formula & space group & theory & theoretical electronic band gap [eV] \\
\hline
ClIRb₂ & Amm2, orthorhombic & PBEsol & 3.81 \\